Relaxed structures from a DFT study of Si on Ga's site at the Ga core of the Frank partial of vacancy type in GaAs (F-43m)

They can include metastable forms and reference structures, such as a clean host or a free molecule. Learned potentials proposed many of the starting structures, and made any amorphous part.

The defect in the dipole's cell (As308Ga307Si, charge -1), relaxed in r2SCAN:
616
Lattice="21.3215 -21.2769 -1.8854 20.0624 21.2769 1.9412 0 0 16.0337" pbc="T T T"
Ga 26.29 -11.021 0.031
As 26.295 -8.563 0.037
Ga 28.543 -7.591 0.01
As 33.075 -7.451 0.032
Ga 7.864 -6.644 0.043
Ga 35.28 -6.261 0.05
As 28.532 -5.185 0.029
Ga 24.006 -4.525 0.046
As 7.912 -4.173 0.031
Ga 30.585 -3.856 0.033
As 35.303 -3.736 0.042
Ga 10.275 -3.619 -0.032
Ga 3.357 -2.956 0.03
As 24.04 -2.096 0.041
Ga 26.337 -1.282 0.038
As 3.5 -0.469 0.042
As 37.726 -0.355 0.046
As 19.109 -18.341 0.09
Ga 21.494 -17.575 0.093
As 21.584 -15.111 0.072
Ga 23.941 -14.328 0.06
Ga 16.943 -14.103 0.076
As 23.972 -11.865 0.051
As 16.999 -11.638 0.07
Ga 19.345 -10.947 0.065
Ga 12.426 -10.41 0.076
As 19.377 -8.498 0.063
As 12.441 -7.954 0.088
Ga 21.7 -7.75 0.054
Ga 14.809 -7.393 0.058
As 21.708 -5.308 0.055
As 14.84 -4.961 0.06
Ga 17.186 -4.329 0.065
Ga 37.653 -2.851 0.051
As 17.224 -1.91 0.084
Ga 29.545 -1.689 0.12
Ga 19.535 -1.173 0.059
Ga 12.69 -0.594 0.094
Ga 14.95 2.119 0.216
As 12.594 1.738 0.869
Ga 9.473 7.579 1.787
As 7.359 6.193 1.939
As 14.093 7.657 1.925
As 9.534 10.036 1.877
Ga 11.689 11.34 1.912
Ga 27.46 -14.276 2.036
As 27.476 -11.773 2.041
Ga 29.69 -10.607 2.016
As 29.766 -8.147 2.032
Ga 25.158 -7.733 2.045
Ga 31.898 -6.771 2.039
As 25.165 -5.28 2.05
Ga 27.442 -4.363 2.044
As 31.923 -4.266 2.035
As 4.507 -3.836 2.032
Ga 6.894 -3.166 2.034
Ga 34.079 -2.942 2.037
Ga 22.932 -1.241 2.042
As 7.171 -0.651 2.023
As 34.093 -0.316 2.035
Ga 4.814 0.322 2.021
Ga 31.904 0.976 2.03
As 22.981 1.183 2.043
Ga 25.304 1.934 2.029
As 4.968 2.824 2.01
As 32.157 3.462 2.023
Ga 7.374 3.616 2.017
Ga 34.54 4.024 2.024
As 25.302 4.345 2.021
As 18.535 4.523 2.043
Ga 27.651 4.901 2.024
Ga 20.825 5.301 2.025
As 34.65 6.512 2.011
As 27.724 7.34 2.006
As 20.845 7.741 1.992
Ga 30.1 7.853 2.006
Ga 23.162 8.472 1.997
Ga 16.338 8.584 1.963
As 30.121 10.312 1.998
As 23.188 10.918 1.982
As 16.31 11.026 1.95
Ga 25.528 11.596 1.988
Ga 18.615 11.865 1.964
As 25.563 14.046 1.977
As 18.641 14.321 1.955
Ga 20.98 15.103 1.966
As 21.051 17.564 1.958
As 22.682 -18.403 2.102
Ga 17.94 -17.49 2.093
As 25.12 -15.139 2.067
As 18.064 -15.01 2.08
Ga 20.425 -14.271 2.078
As 20.482 -11.808 2.068
As 13.542 -11.344 2.07
Ga 22.819 -11.031 2.057
Ga 15.894 -10.721 2.073
As 22.848 -8.573 2.056
As 15.917 -8.27 2.074
As 8.956 -7.573 2.054
Ga 18.264 -7.624 2.067
Ga 11.305 -6.969 2.063
As 18.286 -5.188 2.071
As 11.319 -4.485 2.069
Ga 20.601 -4.457 2.06
Ga 13.727 -4.116 2.066
As 20.642 -2.02 2.057
As 27.74 -1.923 2.088
As 13.691 -1.72 2.073
Ga 16.066 -1.075 2.078
Ga 38.96 0.455 2.05
As 16.25 1.316 2.091
Ga 18.519 2.092 2.061
Ga 13.993 5.264 2.128
As 11.568 4.751 2.536
As 12.74 1.5 3.385
As 10.848 6.889 3.663
Ga 12.897 8.284 3.906
As 12.893 10.716 3.924
As 15.153 14.251 3.944
As 17.513 17.599 3.947
As 19.977 20.878 3.948
Ga 26.283 -11.009 4.046
As 26.3 -8.544 4.048
As 12.443 -7.944 4.044
Ga 28.537 -7.53 4.029
As 33.078 -7.46 4.043
As 28.579 -5.129 4.04
Ga 30.633 -3.726 4.033
As 35.297 -3.734 4.049
Ga 3.357 -2.959 4.028
Si 29.413 -1.668 4.026
As 3.505 -0.474 4
Ga 1.167 0.4 3.995
As 30.568 0.41 4.037
Ga 35.373 0.509 4.035
As 26.384 1.12 4.045
Ga 21.856 2.018 4.05
Ga 15.037 2.112 4.027
As 8.552 2.618 4.045
As 35.623 3.043 4.03
Ga 3.749 3.659 3.996
As 28.738 4.064 4.042
As 21.911 4.452 4.037
Ga 31.119 4.463 4.036
Ga 24.224 5.177 4.042
Ga 17.431 5.345 4.046
As 31.205 6.924 4.016
Ga 33.569 7.471 4.018
As 24.272 7.61 4.001
As 17.439 7.779 3.987
Ga 26.613 8.26 3.988
Ga 19.736 8.584 3.998
As 26.641 10.698 3.986
As 19.75 11.033 3.975
Ga 29.014 11.242 3.999
Ga 15.133 11.774 3.952
Ga 22.077 11.793 3.983
As 22.122 14.251 3.972
Ga 24.475 14.966 3.983
Ga 17.47 15.13 3.956
Ga 19.878 18.4 3.957
As 19.111 -18.341 4.102
Ga 21.496 -17.577 4.106
As 21.585 -15.112 4.085
Ga 23.941 -14.328 4.075
Ga 16.94 -14.11 4.082
As 23.969 -11.861 4.063
As 16.998 -11.644 4.075
Ga 19.344 -10.95 4.072
Ga 12.431 -10.4 4.059
As 19.375 -8.502 4.07
Ga 21.698 -7.754 4.06
Ga 14.806 -7.374 4.084
Ga 7.857 -6.64 4.058
Ga 35.279 -6.26 4.057
As 21.702 -5.314 4.062
As 14.83 -4.937 4.093
Ga 23.997 -4.526 4.051
Ga 17.18 -4.326 4.076
As 7.898 -4.166 4.062
Ga 37.649 -2.851 4.062
As 23.994 -2.098 4.058
As 17.218 -1.907 4.065
Ga 26.273 -1.273 4.057
Ga 19.528 -1.168 4.055
Ga 12.699 -0.785 4.134
As 37.724 -0.354 4.053
Ga 8.245 0.116 4.147
As 19.554 1.263 4.092
As 15.168 4.505 4.087
Ga 10.265 -3.644 4.175
Ga 11.026 3.097 4.249
As 10.345 -1.223 4.814
Ga 28.622 1.755 4.789
Ga 9.559 7.339 5.788
As 9.6 9.886 5.833
As 7.348 6.156 5.902
As 13.994 7.527 5.939
Ga 11.688 11.322 5.926
Ga 27.494 -14.297 6.048
As 27.491 -11.789 6.036
Ga 29.719 -10.651 5.958
As 29.779 -8.175 6.005
Ga 31.895 -6.765 6.039
Ga 27.439 -4.357 6.036
As 31.917 -4.256 6.044
As 4.471 -3.851 6.041
As 27.746 -1.922 6.009
Ga 4.666 0.343 6.03
Ga 31.962 0.856 6.042
Ga 25.229 1.894 6.044
As 4.952 2.826 5.999
As 32.154 3.396 6.024
Ga 7.375 3.607 6.017
Ga 34.525 4.012 6.032
As 25.339 4.326 6.031
Ga 27.674 5.027 6.019
Ga 20.808 5.29 6.043
As 34.646 6.502 6.025
As 27.711 7.431 6.008
As 20.857 7.733 5.999
Ga 30.103 7.87 6.014
Ga 16.25 8.517 5.981
Ga 23.171 8.473 6.002
As 30.128 10.326 6.006
As 23.19 10.916 5.989
As 16.285 10.98 5.962
Ga 25.534 11.577 5.996
Ga 18.593 11.843 5.975
As 25.562 14.032 5.989
As 18.631 14.306 5.963
Ga 20.972 15.095 5.972
As 21.048 17.558 5.962
As 22.694 -18.401 6.114
Ga 17.936 -17.489 6.101
As 25.138 -15.14 6.075
As 18.061 -15.008 6.089
Ga 20.42 -14.271 6.086
As 20.48 -11.807 6.077
As 13.532 -11.323 6.076
Ga 22.815 -11.029 6.067
Ga 15.892 -10.734 6.078
As 22.846 -8.572 6.064
As 15.918 -8.289 6.076
Ga 25.155 -7.729 6.05
As 8.97 -7.579 6.06
Ga 18.261 -7.63 6.075
Ga 11.354 -7.096 6.076
As 25.163 -5.276 6.051
As 18.28 -5.196 6.077
As 11.405 -4.667 6.083
Ga 20.595 -4.464 6.067
Ga 13.74 -4.012 6.1
Ga 6.836 -3.167 6.063
Ga 34.09 -2.957 6.061
As 20.608 -2.029 6.074
As 13.843 -1.567 6.143
Ga 22.901 -1.252 6.066
Ga 16.19 -1.033 6.09
As 6.922 -0.635 6.083
As 34.153 -0.345 6.05
Ga 38.968 0.454 6.059
As 22.936 1.172 6.052
As 16.05 1.37 6.134
Ga 18.384 2.107 6.081
As 18.506 4.534 6.071
Ga 13.896 5.079 6.073
As 12.106 3.436 6.383
As 10.374 -1.188 7.341
Ga 28.615 1.783 7.27
As 10.704 6.869 7.844
Ga 12.831 8.206 7.936
As 12.876 10.667 7.935
Ga 26.29 -11.022 8.045
As 26.294 -8.564 8.047
Ga 28.543 -7.592 8.024
As 33.074 -7.449 8.048
As 28.536 -5.187 8.035
As 7.913 -4.173 8.047
Ga 10.275 -3.619 7.984
Ga 3.357 -2.956 8.046
Ga 29.537 -1.693 7.982
Ga 26.317 -1.298 8.022
Ga 8.33 0.212 7.962
Ga 1.166 0.401 8.035
As 30.565 0.49 8.036
As 26.395 1.104 8.03
As 8.584 2.826 8.044
As 35.62 3.042 8.038
Ga 3.769 3.66 8.005
As 28.732 4.087 8.008
As 21.92 4.45 8.042
Ga 31.119 4.46 8.016
Ga 24.229 5.181 8.017
As 31.206 6.924 8.016
Ga 33.564 7.486 8.023
As 24.27 7.613 8.013
As 17.447 7.779 7.982
Ga 26.612 8.256 8.029
Ga 19.742 8.582 7.992
As 26.639 10.693 8.01
As 19.75 11.03 7.98
Ga 29.009 11.24 8.009
Ga 15.113 11.759 7.957
Ga 22.075 11.788 7.989
As 15.147 14.244 7.951
As 22.113 14.244 7.98
Ga 24.462 14.955 7.987
Ga 17.467 15.128 7.964
As 17.515 17.6 7.956
Ga 19.884 18.403 7.965
As 20.002 20.881 7.956
As 19.109 -18.341 8.107
Ga 21.494 -17.574 8.11
As 21.584 -15.111 8.089
Ga 23.941 -14.328 8.077
Ga 16.944 -14.101 8.093
As 23.972 -11.865 8.067
As 17 -11.637 8.086
Ga 19.345 -10.947 8.081
Ga 12.426 -10.409 8.093
As 19.376 -8.498 8.079
As 12.441 -7.953 8.105
Ga 21.699 -7.751 8.069
Ga 14.809 -7.393 8.076
Ga 7.864 -6.644 8.059
Ga 35.279 -6.261 8.069
As 21.704 -5.31 8.07
As 14.84 -4.961 8.078
Ga 24.001 -4.525 8.057
Ga 17.185 -4.329 8.085
Ga 30.586 -3.853 8.053
As 35.301 -3.736 8.071
Ga 37.652 -2.851 8.074
As 24.019 -2.097 8.063
As 17.222 -1.91 8.111
Ga 19.534 -1.173 8.097
Ga 12.691 -0.594 8.111
As 3.501 -0.469 8.059
As 37.725 -0.354 8.066
Ga 35.372 0.509 8.064
As 19.561 1.258 8.056
Ga 21.861 2.015 8.058
As 15.108 4.522 8.117
Ga 17.385 5.349 8.08
Ga 14.949 2.118 8.233
Ga 10.728 4.362 8.159
As 12.594 1.738 8.886
Ga 9.474 7.578 9.804
As 14.092 7.657 9.941
As 9.535 10.036 9.893
Ga 11.689 11.341 9.929
Ga 29.689 -10.61 10.032
As 29.763 -8.15 10.048
Ga 27.43 -4.368 10.04
As 4.508 -3.837 10.048
Ga 6.894 -3.166 10.05
As 27.742 -1.941 10.028
As 7.172 -0.651 10.039
Ga 4.815 0.322 10.037
Ga 25.308 1.934 10.037
As 4.968 2.824 10.026
As 32.16 3.472 10.039
Ga 7.375 3.616 10.033
Ga 34.542 4.028 10.04
As 25.302 4.345 10.039
Ga 27.649 4.906 10.032
Ga 20.824 5.303 10.043
As 7.359 6.193 9.955
As 34.651 6.516 10.028
As 27.725 7.344 10.019
As 20.845 7.742 10.009
Ga 30.101 7.855 10.021
Ga 23.161 8.474 10.013
Ga 16.338 8.585 9.98
As 30.121 10.314 10.014
As 23.188 10.919 9.998
As 16.31 11.026 9.967
Ga 25.529 11.595 10.003
Ga 18.615 11.866 9.981
As 25.563 14.046 9.993
As 18.641 14.322 9.971
Ga 20.98 15.103 9.982
As 21.051 17.564 9.975
As 22.682 -18.403 10.118
Ga 17.938 -17.49 10.11
As 25.119 -15.14 10.083
As 18.064 -15.01 10.097
Ga 20.424 -14.272 10.094
Ga 27.46 -14.278 10.052
As 20.481 -11.809 10.084
As 27.474 -11.776 10.057
As 13.545 -11.339 10.087
Ga 22.817 -11.035 10.073
Ga 15.897 -10.717 10.09
As 22.845 -8.578 10.07
As 15.92 -8.267 10.091
Ga 25.155 -7.745 10.055
As 8.956 -7.572 10.07
Ga 18.267 -7.621 10.084
Ga 11.305 -6.968 10.08
Ga 31.9 -6.779 10.059
As 25.16 -5.295 10.054
As 18.291 -5.186 10.089
As 11.319 -4.484 10.086
Ga 20.606 -4.453 10.078
As 31.908 -4.274 10.057
Ga 13.726 -4.116 10.084
Ga 34.068 -2.938 10.065
As 20.658 -2.016 10.092
As 13.687 -1.72 10.092
Ga 22.959 -1.245 10.082
Ga 16.061 -1.075 10.099
As 34.08 -0.309 10.059
Ga 38.961 0.455 10.068
Ga 31.885 0.989 10.051
As 22.986 1.181 10.064
As 16.249 1.316 10.109
Ga 18.517 2.094 10.08
As 18.534 4.524 10.061
Ga 13.992 5.264 10.144
As 11.567 4.75 10.552
As 12.738 1.5 11.402
As 10.848 6.889 11.681
Ga 12.897 8.283 11.923
As 12.893 10.715 11.941
Ga 28.518 -7.566 12.045
Ga 3.359 -2.959 12.044
Ga 29.521 -1.702 12.031
As 3.506 -0.474 12.016
Ga 1.169 0.4 12.012
Ga 15.035 2.113 12.044
As 35.621 3.046 12.048
Ga 3.749 3.659 12.012
As 31.209 6.934 12.032
Ga 33.573 7.477 12.035
As 24.272 7.614 12.017
As 17.439 7.78 12.004
Ga 26.613 8.263 12.002
Ga 19.736 8.586 12.015
As 26.642 10.699 12.002
As 19.75 11.034 11.992
Ga 29.014 11.244 12.015
Ga 15.133 11.772 11.97
Ga 22.077 11.794 12
As 15.155 14.249 11.961
As 22.123 14.251 11.989
Ga 24.476 14.965 11.999
Ga 17.471 15.129 11.973
As 17.515 17.599 11.966
Ga 19.88 18.4 11.975
As 19.978 20.878 11.965
As 19.11 -18.342 12.118
Ga 21.495 -17.579 12.123
As 21.582 -15.115 12.101
Ga 23.938 -14.333 12.092
Ga 16.944 -14.105 12.099
As 23.963 -11.869 12.08
As 17.001 -11.64 12.091
Ga 26.277 -11.024 12.062
Ga 19.347 -10.946 12.089
Ga 12.434 -10.397 12.076
As 26.284 -8.565 12.064
As 19.381 -8.497 12.087
As 12.444 -7.941 12.061
Ga 21.705 -7.748 12.077
As 33.081 -7.466 12.061
Ga 14.808 -7.372 12.101
Ga 7.857 -6.64 12.075
Ga 35.281 -6.262 12.074
As 21.717 -5.305 12.079
As 28.513 -5.172 12.055
As 14.832 -4.935 12.11
Ga 24.021 -4.533 12.066
Ga 17.183 -4.325 12.094
As 7.897 -4.166 12.079
Ga 30.574 -3.859 12.057
As 35.296 -3.736 12.066
Ga 37.649 -2.85 12.079
As 24.1 -2.101 12.072
As 17.218 -1.906 12.084
Ga 19.526 -1.166 12.076
Ga 26.385 -1.239 12.063
As 37.722 -0.353 12.07
As 30.551 0.486 12.057
Ga 35.369 0.512 12.052
As 26.404 1.144 12.061
As 19.555 1.265 12.109
Ga 21.859 2.019 12.066
As 8.551 2.618 12.062
As 28.739 4.104 12.061
As 15.167 4.506 12.104
As 21.911 4.453 12.054
Ga 31.124 4.474 12.054
Ga 24.224 5.181 12.058
Ga 17.43 5.347 12.063
Ga 10.264 -3.644 12.192
Ga 12.695 -0.785 12.151
Ga 8.243 0.116 12.164
Ga 11.025 3.097 12.267
As 10.342 -1.224 12.832
Ga 28.625 1.809 12.82
Ga 9.557 7.339 13.804
As 7.347 6.155 13.919
As 9.599 9.885 13.851
Ga 11.689 11.316 13.943
Ga 29.718 -10.653 13.976
As 29.775 -8.177 14.023
Ga 4.666 0.343 14.047
As 4.951 2.826 14.016
As 32.159 3.41 14.043
Ga 7.374 3.608 14.035
As 25.341 4.329 14.045
Ga 27.672 5.045 14.043
As 34.65 6.509 14.042
As 27.71 7.445 14.029
As 13.994 7.526 13.956
As 20.857 7.734 14.015
Ga 30.105 7.876 14.031
Ga 16.25 8.516 13.998
Ga 23.171 8.475 14.019
As 30.13 10.33 14.023
As 23.19 10.917 14.006
As 16.286 10.979 13.979
Ga 25.534 11.577 14.013
Ga 18.594 11.843 13.992
As 25.562 14.032 14.006
As 18.632 14.305 13.98
Ga 20.973 15.095 13.989
As 21.051 17.558 13.979
As 22.693 -18.402 14.131
Ga 17.936 -17.489 14.118
As 25.137 -15.141 14.093
As 18.06 -15.009 14.106
Ga 20.42 -14.272 14.103
Ga 27.493 -14.298 14.066
As 20.479 -11.808 14.094
As 27.489 -11.791 14.055
As 13.534 -11.321 14.094
Ga 22.814 -11.032 14.085
Ga 15.895 -10.731 14.096
As 22.843 -8.575 14.083
As 15.921 -8.286 14.093
Ga 25.153 -7.741 14.072
As 8.97 -7.579 14.077
Ga 18.265 -7.627 14.092
Ga 11.354 -7.096 14.093
Ga 31.897 -6.775 14.055
As 25.16 -5.292 14.077
As 18.288 -5.193 14.093
As 11.405 -4.667 14.1
Ga 20.603 -4.458 14.083
Ga 27.428 -4.36 14.067
As 31.906 -4.266 14.061
Ga 13.739 -4.012 14.117
As 4.471 -3.852 14.058
Ga 6.836 -3.166 14.08
Ga 34.083 -2.953 14.069
As 20.636 -2.024 14.077
As 27.763 -1.938 14.08
Ga 22.946 -1.257 14.063
Ga 16.184 -1.032 14.104
As 6.921 -0.635 14.1
As 34.142 -0.339 14.063
Ga 38.969 0.453 14.074
Ga 31.947 0.869 14.054
As 22.941 1.17 14.066
Ga 25.23 1.896 14.06
Ga 18.383 2.11 14.096
Ga 34.528 4.02 14.05
As 18.505 4.536 14.087
Ga 13.895 5.079 14.091
Ga 20.807 5.292 14.059
As 13.839 -1.567 14.158
As 16.049 1.371 14.15
As 12.105 3.436 14.402
Ga 28.613 1.799 15.298
As 10.373 -1.188 15.359
As 10.703 6.869 15.86
Ga 8.329 0.212 15.98
As 26.394 1.116 16.049
Ga 3.769 3.659 16.022
As 28.733 4.101 16.029
Ga 31.122 4.465 16.034
Ga 24.229 5.181 16.032
As 31.207 6.928 16.033
Ga 33.567 7.489 16.04
As 24.27 7.613 16.029
As 17.447 7.78 15.999
Ga 12.831 8.205 15.953
Ga 19.742 8.582 16.009
As 12.878 10.665 15.952
As 26.639 10.695 16.029
As 19.751 11.03 15.998
Ga 29.009 11.241 16.026
Ga 15.114 11.758 15.974
Ga 22.076 11.788 16.007
As 15.149 14.243 15.968
As 22.114 14.244 15.997
Ga 24.462 14.954 16.004
Ga 17.468 15.127 15.98
As 17.518 17.599 15.97
Ga 19.887 18.403 15.98
As 20.003 20.881 15.972
Ga 1.165 0.401 16.051
As 30.562 0.498 16.056
Ga 35.374 0.509 16.073
As 19.561 1.258 16.068
Ga 21.861 2.015 16.071
As 8.583 2.827 16.061
As 35.62 3.042 16.054
As 21.92 4.45 16.056
As 15.108 4.522 16.134
Ga 17.385 5.349 16.097
Ga 26.611 8.259 16.051
Ga 10.727 4.364 16.176
